Simulation summary

Within collision-limit rate theory on PW6B95-D3(BJ)//ωB97X-D3(BJ), gas-phase CoCl2 + HN(CH3)2 ⟶ Co(N(CH3)2)Cl + HCl (remark: the same calculation in ωB97M-V missed its lab check on rates; no saddle was found, and the real rate may be far lower; the pair may be trapped as a complex) is found to have a log10 of an upper limit on the rate constant (cm³ molecule⁻¹ s⁻¹) at 100 °C in the high-pressure limit of -20.0, a log10 of an upper limit on the rate constant (cm³ molecule⁻¹ s⁻¹) at 200 °C in the high-pressure limit of -17.7, a log10 of an upper limit on the rate constant (cm³ molecule⁻¹ s⁻¹) at 300 °C in the high-pressure limit of -16.1 and a log10 of an upper limit on the rate constant (cm³ molecule⁻¹ s⁻¹) at 400 °C in the high-pressure limit of -15.0.
the gas-phase proton-transfer reaction InCl3 + H2O2 → In(OOH)Cl2 + HCl was studied in collision-limit rate theory on ωB97M-V//ωB97X-D3(BJ) (remark: this method missed its lab check on rates; no saddle was found, and the real rate may be far lower), where its log10 of an upper limit on the rate constant (cm³ molecule⁻¹ s⁻¹) at 100 °C in the high-pressure limit equals -20.7, its log10 of an upper limit on the rate constant (cm³ molecule⁻¹ s⁻¹) at 200 °C in the high-pressure limit equals -18.3, its log10 of an upper limit on the rate constant (cm³ molecule⁻¹ s⁻¹) at 300 °C in the high-pressure limit equals -16.7 and its log10 of an upper limit on the rate constant (cm³ molecule⁻¹ s⁻¹) at 400 °C in the high-pressure limit equals -15.6.
Within collision-limit rate theory on PBE0-D3(BJ)//ωB97X-D3(BJ), the gas-phase proton-transfer reaction InCl3 + CH3CH2OH → In(CH3CH2O)Cl2 + HCl (remark: the same calculation in ωB97M-V missed its lab check on rates; no saddle was found, and the real rate may be far lower) is found to have a log10 of an upper limit on the rate constant (cm³ molecule⁻¹ s⁻¹) at 100 °C in the high-pressure limit of -21.0, a log10 of an upper limit on the rate constant (cm³ molecule⁻¹ s⁻¹) at 200 °C in the high-pressure limit of -18.7, a log10 of an upper limit on the rate constant (cm³ molecule⁻¹ s⁻¹) at 300 °C in the high-pressure limit of -17.2 and a log10 of an upper limit on the rate constant (cm³ molecule⁻¹ s⁻¹) at 400 °C in the high-pressure limit of -16.1.
the gas-phase proton-transfer reaction WH3(O)Cl + H2 → WH4(O) + HCl was studied in collision-limit rate theory on PBE0-D3(BJ)//ωB97X-D3(BJ) (remark: the same calculation in ωB97M-V missed its lab check on rates; no saddle was found, and the real rate may be far lower), where its log10 of an upper limit on the rate constant (cm³ molecule⁻¹ s⁻¹) at 100 °C in the high-pressure limit equals -33.6, its log10 of an upper limit on the rate constant (cm³ molecule⁻¹ s⁻¹) at 200 °C in the high-pressure limit equals -28.1, its log10 of an upper limit on the rate constant (cm³ molecule⁻¹ s⁻¹) at 300 °C in the high-pressure limit equals -24.6 and its log10 of an upper limit on the rate constant (cm³ molecule⁻¹ s⁻¹) at 400 °C in the high-pressure limit equals -22.1.
Within collision-limit rate theory on CCSD(T)//ωB97X-D3(BJ), the ligand redistribution Zr(CH3)2F2(g) + Al(CH3)3(g) → Zr(CH3)3F(g) + Al(CH3)2F(g) (remark: not checked against measurements; no saddle was found, and the real rate may be far lower) is found to have a log10 of an upper limit on the rate constant (cm³ molecule⁻¹ s⁻¹) at 100 °C in the high-pressure limit of -13.3, a log10 of an upper limit on the rate constant (cm³ molecule⁻¹ s⁻¹) at 200 °C in the high-pressure limit of -12.4, a log10 of an upper limit on the rate constant (cm³ molecule⁻¹ s⁻¹) at 300 °C in the high-pressure limit of -11.7 and a log10 of an upper limit on the rate constant (cm³ molecule⁻¹ s⁻¹) at 400 °C in the high-pressure limit of -11.3.
Within collision-limit rate theory on PW6B95-D3(BJ)//ωB97X-D3(BJ), the gas-phase proton-transfer reaction Zr(NH2)F3 + NH3 → Zr(NH2)2F2 + HF (remark: the same calculation in ωB97M-V missed its lab check on rates; no saddle was found, and the real rate may be far lower) is found to have a log10 of an upper limit on the rate constant (cm³ molecule⁻¹ s⁻¹) at 100 °C in the high-pressure limit of -25.4, a log10 of an upper limit on the rate constant (cm³ molecule⁻¹ s⁻¹) at 200 °C in the high-pressure limit of -22.0, a log10 of an upper limit on the rate constant (cm³ molecule⁻¹ s⁻¹) at 300 °C in the high-pressure limit of -19.7 and a log10 of an upper limit on the rate constant (cm³ molecule⁻¹ s⁻¹) at 400 °C in the high-pressure limit of -18.0.
the gas-phase ligand exchange AlHF2 + BH3 → AlH2F + BH2F was studied in collision-limit rate theory on r²SCAN-D4//ωB97X-D3(BJ) (remark: not checked against measurements; no saddle was found, and the real rate may be far lower; the pair may be trapped as a complex), where its log10 of an upper limit on the rate constant (cm³ molecule⁻¹ s⁻¹) at 100 °C in the high-pressure limit equals -13.8, its log10 of an upper limit on the rate constant (cm³ molecule⁻¹ s⁻¹) at 200 °C in the high-pressure limit equals -12.7, its log10 of an upper limit on the rate constant (cm³ molecule⁻¹ s⁻¹) at 300 °C in the high-pressure limit equals -12.0 and its log10 of an upper limit on the rate constant (cm³ molecule⁻¹ s⁻¹) at 400 °C in the high-pressure limit equals -11.5.
the ligand redistribution Al(C2H5)F2(g) + Zn(C2H5)2(g) → Al(C2H5)2F(g) + Zn(C2H5)F(g) was studied in collision-limit rate theory on CCSD(T)//ωB97X-D3(BJ) (remark: not checked against measurements; no saddle was found, and the real rate may be far lower; one step's saddle wasn't found in DFT), where its log10 of an upper limit on the rate constant (cm³ molecule⁻¹ s⁻¹) at 100 °C in the high-pressure limit equals -22.0, its log10 of an upper limit on the rate constant (cm³ molecule⁻¹ s⁻¹) at 200 °C in the high-pressure limit equals -19.3, its log10 of an upper limit on the rate constant (cm³ molecule⁻¹ s⁻¹) at 300 °C in the high-pressure limit equals -17.5 and its log10 of an upper limit on the rate constant (cm³ molecule⁻¹ s⁻¹) at 400 °C in the high-pressure limit equals -16.3.
the ligand redistribution TiHBr3(g) + BH3(g) → TiH2Br2(g) + BH2Br(g) was studied in collision-limit rate theory on PW6B95-D3(BJ)//ωB97X-D3(BJ) (remark: not checked against measurements; no saddle was found, and the real rate may be far lower; the pair may be trapped as a complex), where its log10 of an upper limit on the rate constant (cm³ molecule⁻¹ s⁻¹) at 100 °C in the high-pressure limit equals -23.6, its log10 of an upper limit on the rate constant (cm³ molecule⁻¹ s⁻¹) at 200 °C in the high-pressure limit equals -20.2, its log10 of an upper limit on the rate constant (cm³ molecule⁻¹ s⁻¹) at 300 °C in the high-pressure limit equals -18.0 and its log10 of an upper limit on the rate constant (cm³ molecule⁻¹ s⁻¹) at 400 °C in the high-pressure limit equals -16.5.
the ligand redistribution CuI(g) + BCl3(g) → CuCl(g) + BCl2I(g) was studied in collision-limit rate theory on PBE0-D3(BJ)//ωB97X-D3(BJ) (remark: not checked against measurements; no saddle was found, and the real rate may be far lower), where its log10 of an upper limit on the rate constant (cm³ molecule⁻¹ s⁻¹) at 100 °C in the high-pressure limit equals -19.0, its log10 of an upper limit on the rate constant (cm³ molecule⁻¹ s⁻¹) at 200 °C in the high-pressure limit equals -16.8, its log10 of an upper limit on the rate constant (cm³ molecule⁻¹ s⁻¹) at 300 °C in the high-pressure limit equals -15.4 and its log10 of an upper limit on the rate constant (cm³ molecule⁻¹ s⁻¹) at 400 °C in the high-pressure limit equals -14.4.
the ligand redistribution WH2Br3(g) + BH3(g) → WH3Br2(g) + BH2Br(g) was studied in collision-limit rate theory on ωB97M-V//ωB97X-D3(BJ) (remark: not checked against measurements; no saddle was found, and the real rate may be far lower; strong spin-orbit coupling is left out), where its log10 of an upper limit on the rate constant (cm³ molecule⁻¹ s⁻¹) at 100 °C in the high-pressure limit equals -12.2, its log10 of an upper limit on the rate constant (cm³ molecule⁻¹ s⁻¹) at 200 °C in the high-pressure limit equals -11.4, its log10 of an upper limit on the rate constant (cm³ molecule⁻¹ s⁻¹) at 300 °C in the high-pressure limit equals -10.8 and its log10 of an upper limit on the rate constant (cm³ molecule⁻¹ s⁻¹) at 400 °C in the high-pressure limit equals -10.4.
Within collision-limit rate theory on r²SCAN-D4//ωB97X-D3(BJ), the gas-phase ligand exchange Sc(Me-amd)Cp2 + AlCl3 → Sc(Me-amd)CpCl + AlCpCl2 (Me-amd: N,N'-dimethylacetamidinate) (remark: not checked against measurements; no saddle was found, and the real rate may be far lower; the pair may be trapped as a complex) is found to have a log10 of an upper limit on the rate constant (cm³ molecule⁻¹ s⁻¹) at 100 °C in the high-pressure limit of -10.9, a log10 of an upper limit on the rate constant (cm³ molecule⁻¹ s⁻¹) at 200 °C in the high-pressure limit of -10.3, a log10 of an upper limit on the rate constant (cm³ molecule⁻¹ s⁻¹) at 300 °C in the high-pressure limit of -10.0 and a log10 of an upper limit on the rate constant (cm³ molecule⁻¹ s⁻¹) at 400 °C in the high-pressure limit of -9.8.
the ligand redistribution InH2F(g) + BH3(g) → InH3(g) + BH2F(g) was studied in collision theory for hard spheres 5 Å across (remark: not checked against measurements; no saddle was found, and the real rate may be far lower), where its log10 of an upper limit on the rate constant (cm³ molecule⁻¹ s⁻¹) at 100 °C in the high-pressure limit equals -9.2, its log10 of an upper limit on the rate constant (cm³ molecule⁻¹ s⁻¹) at 200 °C in the high-pressure limit equals -9.2, its log10 of an upper limit on the rate constant (cm³ molecule⁻¹ s⁻¹) at 300 °C in the high-pressure limit equals -9.1 and its log10 of an upper limit on the rate constant (cm³ molecule⁻¹ s⁻¹) at 400 °C in the high-pressure limit equals -9.1.
the ligand redistribution HfH2(CH3O)2(g) + BH3(g) → HfH3(CH3O)(g) + BH2OCH3(g) was studied in collision-limit rate theory on ωB97M-V//ωB97X-D3(BJ) (remark: not checked against measurements; no saddle was found, and the real rate may be far lower; the pair may be trapped as a complex), where its log10 of an upper limit on the rate constant (cm³ molecule⁻¹ s⁻¹) at 100 °C in the high-pressure limit equals -16.3, its log10 of an upper limit on the rate constant (cm³ molecule⁻¹ s⁻¹) at 200 °C in the high-pressure limit equals -14.8, its log10 of an upper limit on the rate constant (cm³ molecule⁻¹ s⁻¹) at 300 °C in the high-pressure limit equals -13.8 and its log10 of an upper limit on the rate constant (cm³ molecule⁻¹ s⁻¹) at 400 °C in the high-pressure limit equals -13.1.
Within collision-limit rate theory on PBE0-D3(BJ)//ωB97X-D3(BJ), the gas-phase ligand exchange Ir(EtCp)(cod) + AlCl3 → Ir(cod)Cl + Al(EtCp)Cl2 (cod: 1,5-cyclooctadiene) (remark: not checked against measurements; no saddle was found, and the real rate may be far lower; one step's saddle wasn't found in DFT) is found to have a log10 of an upper limit on the rate constant (cm³ molecule⁻¹ s⁻¹) at 100 °C in the high-pressure limit of -28.3, a log10 of an upper limit on the rate constant (cm³ molecule⁻¹ s⁻¹) at 200 °C in the high-pressure limit of -24.0, a log10 of an upper limit on the rate constant (cm³ molecule⁻¹ s⁻¹) at 300 °C in the high-pressure limit of -21.1 and a log10 of an upper limit on the rate constant (cm³ molecule⁻¹ s⁻¹) at 400 °C in the high-pressure limit of -19.1.
Within collision-limit rate theory on PW6B95-D3(BJ)//ωB97X-D3(BJ), the gas-phase proton-transfer reaction ScCl3 + HBr → ScBrCl2 + HCl (remark: the same calculation in ωB97M-V missed its lab check on rates; no saddle was found, and the real rate may be far lower) is found to have a log10 of an upper limit on the rate constant (cm³ molecule⁻¹ s⁻¹) at 100 °C in the high-pressure limit of -9.6, a log10 of an upper limit on the rate constant (cm³ molecule⁻¹ s⁻¹) at 200 °C in the high-pressure limit of -9.6, a log10 of an upper limit on the rate constant (cm³ molecule⁻¹ s⁻¹) at 300 °C in the high-pressure limit of -9.5 and a log10 of an upper limit on the rate constant (cm³ molecule⁻¹ s⁻¹) at 400 °C in the high-pressure limit of -9.5.